Simulation summary

Compound  Symmetry  Method  Electron density of states mass [m_e]  Effective density of conduction states at 300 K [per cm³]  Distance to the next conduction band [eV]  Hole mass [m_e]  Hole density of states mass [m_e]  Effective density of valence states at 300 K [per cm³]
monoclinic Tl2MgF8  C2/m, No. 12  DFT (r2SCAN)  0.48  8.3e+18  2.53  5.6  10  8.2e+20